First-principles data

rev-vdW-DF2 gives the (10-11) surface of TaSi<sub>2</sub> (tantalum disilicide) (#181) (outer planes as cut: TaSi/Si/Si/Si at depths of 0.0/0.5/1.1/1.2 Å) (remark: not checked against measurements) a surface energy γ (at mid-range chemical potentials) of 2.44 J/m^2, a surface energy γ (Si-poor limit) of 2.50 J/m^2 and a surface energy γ (Si-rich limit) of 2.38 J/m^2.
B2GP-PLYP-D3(BJ)//ωB97X-D3(BJ) gives the gas-phase dissociative electron attachment e⁻ + TiCl(NMe2) → Ti(NMe2)⁻ + Cl (remark: not checked against measurements) a thermodynamic threshold (T = 0 K) of 4.48 eV.
HSE06 gives a missing phosphorus atom (VP) in zinc-blende indium phosphide (#216) (net spin 1 μB at charge +2 and 0 μB at charge +1) (remark: one charge is never the lowest (negative U); one vibration describes it poorly; such values missed their lab check) a ħω_eff, charge state q = +2, along the +2/+1 configuration coordinate of 6 meV, a HR factor, q = +1, starting at the q = +2 geometry of 67, a ħω_eff, charge state q = +1, along the +2/+1 configuration coordinate of 9 meV and an emission linewidth at 0 K for electron capture by the +2 charge state of 0.14 eV.
ωB97X-D3(BJ) predicts that gaseous dmamp (name: 1-dimethylamino-2-methyl-2-propoxyl radical) has a min. signed Hirshfeld charge on one CH<sub>3</sub> unit of 0.02 e, a most positive Hirshfeld charge on a single CH<sub>3</sub> group of 0.08 e, a Hirshfeld charge on N of -0.13 e, a sum of Hirshfeld atomic charges in the CH<sub>2</sub> group of 0.10 e, a q<sub>Hirshfeld</sub> of the C atom not bonded to H of 0.04 e and a Hirshfeld charge on O of -0.19 e.